DFT results

Q: What does r²SCAN give for SnSi2 (Fm-3m, no. 225)?
A: The density of states within about 0.2 eV of the Fermi level is 0.556 states/eV per atom, the mean Fermi velocity is 11.76 10⁵ m/s and the energy relative to the P3m1 structure is 732.7 meV/atom.

Task: estimate the r²SCAN result for Ge9C (R3m, no. 160).
Answer: density of states within about 0.2 eV of the Fermi level 0.066 states/eV per atom

Q: What does GGA-PBEsol give for nickel diarsenide (Fm-3m, no. 225) (under uniaxial strain of +1.5% in the [110] direction, other dimensions fixed)?
A: The density of states within about 0.2 eV of the Fermi level is 0.307 states/eV per atom, the mean Fermi velocity is 5.485 10⁵ m/s, the energy relative to the unstrained cell is 1.837 meV/atom and the uniaxial stress, positive in tension is 2.367 GPa.

Task: estimate the r²SCAN result for RuTiSr2O6 (I4/m, no. 87).
Answer: density of states within about 0.2 eV of the Fermi level 0.585 states/eV per atom

Task: estimate the GGA-PBE result for ZnCoTe2 (R3m, no. 160).
Answer: density of states within about 0.2 eV of the Fermi level 0.605 states/eV per atom, mean Fermi velocity 3.536 10⁵ m/s, spin polarisation near the Fermi level -11.72 % and largest spin moment on one atom 1.433 μB

Task: estimate the GGA-PBE result for W3NbC4 (Imm2, no. 44) ((100) in-plane biaxial strain of -1.5%).
Answer: density of states within about 0.2 eV of the Fermi level 0.377 states/eV per atom, energy relative to the unstrained cell 11.96 meV/atom and mean in-plane stress, positive in tension -11.87 GPa

Task: estimate the RPBE result for PtCuIrRu (P4mm, no. 99).
Answer: density of states within about 0.2 eV of the Fermi level 0.720 states/eV per atom and mean Fermi velocity 4.509 10⁵ m/s

Q: What does r²SCAN give for RuWC (R3m, no. 160)?
A: The density of states within about 0.2 eV of the Fermi level is 0.578 states/eV per atom and the mean Fermi velocity is 3.526 10⁵ m/s.

Q: What does rev-vdW-DF2 give for TiS2 (P-3m1)?
A: The density of states within about 0.2 eV of the Fermi level is 0.166 states/eV per atom and the mean Fermi velocity is 3.048 10⁵ m/s.

Q: What does GGA-PBE give for Ba2SnPbO6 (P4/mmm) (-3% biaxial strain in the (100) plane) (remark: doubtful)?
A: The density of states within about 0.2 eV of the Fermi level is 0.017 states/eV per atom.

Task: estimate the GGA-PBEsol result for ZrVSi2 (Pmc21).
Answer: density of states within about 0.2 eV of the Fermi level 0.647 states/eV per atom

Q: What does GGA-PBE give for CeAg2Ga2 (I4/mmm) (remark: doubtful)?
A: The density of states within about 0.2 eV of the Fermi level is 0.563 states/eV per atom and the spin polarisation near the Fermi level is -3.68 %.